* white tin (tin), (0 0 1) facet, film thickness 12.9 Å: PBE mean nearest-neighbour distance 3.075 Å, slab thickness between the outermost nuclei 12.30 Å, smallest interatomic separation 3.009 Å